1. intermetallic HfRhIrZn (F-43m, No. 216): DFT (r2SCAN) electron phonon coupling lambda 0.06, three lowest branches share of lambda 54 %, superconducting temperature 0.00 K, superconducting temperature anisotropic 0.00 K, Sommerfeld coefficient with phonon enhancement 0.97 mJ/(K² mol of formula units), states of both spins at Fermi level 0.10 per eV per atom
2. Hf3Se2 (I4/mmm): DFT (r2SCAN) electron phonon coupling lambda 0.28, three lowest branches share of lambda 55 %, superconducting temperature 0.00 K, superconducting temperature anisotropic 0.00 K, Sommerfeld coefficient with phonon enhancement 4.4 mJ/(K² mol of formula units), states of both spins at Fermi level 0.29 per eV per atom
3. intermetallic ErAu3 (Pmmn, No. 59): DFT (r2SCAN) electron phonon coupling lambda 0.33, three lowest branches share of lambda 26 %, superconducting temperature without 4f moments 0.00 K, superconducting temperature anisotropic without 4f moments 0.00 K, Sommerfeld coefficient with phonon enhancement 4.0 mJ/(K² mol of formula units), states of both spins at Fermi level 0.32 per eV per atom
4. Ge5Te6 (R-3m, No. 166): PBEsol with spin–orbit coupling electron phonon coupling lambda 0.66, three lowest branches share of lambda 23 %, superconducting temperature 2.0 K, superconducting temperature anisotropic 2.2 K, superconducting temperature by McMillan's formula 2.2 K, superconducting temperature by Allen and Dynes formula 2.3 K
5. intermetallic CoGa2Al6 (P-62m, No. 189): DFT (r2SCAN) electron phonon coupling lambda 0.76, three lowest branches share of lambda 65 %, superconducting temperature 3.3 K, superconducting temperature anisotropic 4.7 K, superconducting temperature by McMillan's formula 3.8 K, superconducting temperature by Allen and Dynes formula 4.0 K
6. intermetallic Tm2Au2Sn (P42/mnm, No. 136): DFT (r2SCAN) electron phonon coupling lambda 0.41, three lowest branches share of lambda 19 %, superconducting temperature without 4f moments 0.17 K, superconducting temperature anisotropic without 4f moments 0.39 K, superconducting temperature by McMillan's formula without 4f moments 0.19 K, superconducting temperature by Allen and Dynes formula without 4f moments 0.19 K
7. TmNiGe3 (Cmmm): DFT (r2SCAN) electron phonon coupling lambda 0.51, three lowest branches share of lambda 21 %, superconducting temperature without 4f moments 0.90 K, superconducting temperature anisotropic without 4f moments 1.2 K, superconducting temperature by McMillan's formula without 4f moments 1.0 K, superconducting temperature by Allen and Dynes formula without 4f moments 1.1 K
8. intermetallic SrAuAl6 (P4/mmm, No. 123): PBEsol with spin–orbit coupling electron phonon coupling lambda 0.25, three lowest branches share of lambda 23 %, superconducting temperature 0.00 K, superconducting temperature anisotropic 0.00 K, Sommerfeld coefficient with phonon enhancement 5.5 mJ/(K² mol of formula units), states of both spins at Fermi level 0.23 per eV per atom